Calculated properties

DFT-r2SCAN gives TiMoN2 (space group Pmmn) an E_f of -1.19 eV atom⁻¹. DFT-r2SCAN gives Zr15N16 (space group P-6m2) an E_f of -1.90 eV atom⁻¹. DFT-r2SCAN gives Hf12TlPbGe4C6 (space group Amm2, orthorhombic) (treated as non-magnetic) an E_f of -0.81 eV atom⁻¹. DFT-r2SCAN gives LiMnNiSn (space group F-43m, cubic) an E_f of -0.31 eV atom⁻¹. DFT-r2SCAN gives Y4Ni2GaGe4 (space group C2/m, monoclinic) an E_f of -0.84 eV atom⁻¹. DFT-r2SCAN predicts that RbTa2O5F (space group I-4m2, tetragonal) has an E_f of -3.10 eV atom⁻¹. r2SCAN+rVV10 gives Ta7O17 (space group Pmmm) an E_f of -2.95 eV atom⁻¹. DFT-r2SCAN gives orthorhombic inverse perovskite Sr3SiO an E_f of -1.49 eV atom⁻¹.